trigonal AlGaAsSb (P3m1) | LDA (remark: without LO-TO splitting) | highest zone-center phonon: 331 cm⁻¹
Bi2Se2IBr (Pm), +2.4% uniaxial strain along [001], other dimensions held | r2SCAN+D3(BJ) (remark: without LO-TO splitting) | highest zone-center phonon: 177 cm⁻¹
trigonal Al₃InSb₄ (P3m1) | PBE0 (remark: without LO-TO splitting) | highest zone-center phonon: 330 cm⁻¹
trigonal CoHf₂ (P3̄m1), same cell size and shape as Hf₂Ru | SevenNet-l3i5 (machine-learned potential) (remark: without LO-TO splitting) | highest zone-center phonon: 130 cm⁻¹